paratellurite (TeO2), Bi substitutional on Te by DD-RSH-CAM (remark: this charge state isn't settled) → shortest Bi–O bond length, q = -1 2.08 Å, off-center displacement of Bi (charge state -1) 0.22 Å
orthorhombic ordered Mg0.5Zn0.5O (space group Pmc2_1), Bi substitutional on Mg, an ordered alloy by DD-RSH-CAM → shortest Bi–O bond length, q = +1 2.17 Å, off-center displacement of Bi (charge state +1) 0.04 Å
orthorhombic PbZrO3, Bi substitutional on Zr by HSE06 → shortest Bi–O bond length, q = +1 2.06 Å, off-center displacement of Bi (charge state +1) 0.07 Å, shortest Bi–O bond length, q = -1 2.27 Å, off-center displacement of Bi (charge state -1) 0.06 Å, shortest Bi–O bond length, q = -3 2.22 Å, off-center displacement of Bi (charge state -3) 0.55 Å